Al₉CoMoNb [P312, no. 149] was studied in PBEsol+DMFT, where its largest local d moment surviving at long times in the paramagnet equals 0.384 μ_B and its largest instantaneous d-electron local moment equals 1.776 μ_B.
Within r2SCAN, the (101) surface of RhCu5 [P4/mmm] (10.0 Å film) is found to have a density of states N(E) averaged over approximately E_F ± 0.2 eV of 0.592 states/eV per atom.
Within SevenNet-l3i5 (machine-learned potential), a S substitutional on O (SO) (site 2 of 5) in monoclinic lutetium(III) oxide (1 in 18) is found to have an energy of substitution of 4.10 eV.
Within HISS, Cd₂MgSTe₂ [Imm2, no. 44] is found to have a calculated direct gap E_g,dir of 2.234 eV.
An Ag substitutional on Au (AgAu) in L10 CuAu [P4/mmm, no. 123] (1 in 16) was studied in LDA, where its density of states N(E) averaged over approximately E_F ± 0.4 eV equals 0.279 states/eV per atom.
VTi₂O₆ (100) [Pnnm, no. 58] (4.7 Å film) was studied in CHGNet 0.3.0 (machine-learned potential), where its surface energy γ equals 0.52 J/m^2.
Within PBEsol+DMFT, Mo₂V₃Ti₂ [C2/m, no. 12] is found to have a largest local d moment surviving at long times in the paramagnet of 0.507 μ_B, a largest instantaneous d-electron local moment of 1.987 μ_B and a quasiparticle mass enhancement 1/Z of 1.314.
A neutral H vacancy in CaZnPH [P63mc] (32-atom cell) was studied in HSE06, where its calculated HOMO-LUMO gap equals 0.497 eV, its total spin moment per cell equals 1 μ_B and its maximum site-projected spin moment equals 0.113 μ_B.
Within vdW-DF2, Ti₂GeN [R3̄m, no. 166] (remark: doubtful: it includes the strain energy of another functional's geometry) is found to have a formation energy from the elements of -0.95 eV atom⁻¹.
Ag₃Au₂ [C2/m, no. 12] was studied in r2SCAN+SOC, where its density of states N(E) averaged over approximately E_F ± 0.4 eV equals 0.251 states/eV per atom.
Within HSE06+D3, a freestanding sheet of SbSe₂ [C2/m, no. 12] (1 layer) is found to have an average nearest-neighbor distance of 2.489 Å, a thickness d from the bottommost to the topmost atom of 3.167 Å, a length of lattice vector a of 4.060 Å and a lattice parameter b of 15.65 Å.
Ti₄GeC₂P [P6̄m2, no. 187] was studied in r2SCAN+D3(BJ), where its density of states N(E) averaged over approximately E_F ± 0.4 eV equals 0.379 states/eV per atom.
Within HSE06, an O substitutional on N (ON) in Zn₂Mo₃N [P4₁32, no. 213] (1 in 4) is found to have a calculated HOMO-LUMO gap of 0.000 eV.
Within r2SCAN, CsRb3Ca2H8 [Amm2] is found to have a V/N of 21.8 A^3/atom.
Ca substituting for Sr (14-fold site) in Sr5Bi2O2 [P4/mmm] (1 in 20) was studied in PBEsol, where its energy of substitution equals -0.21 eV.
Within HSE06, B₅P₂AsSb₂ (010) [Imm2, no. 44] (3.4 Å film) is found to have a calculated energy gap of 1.58 eV.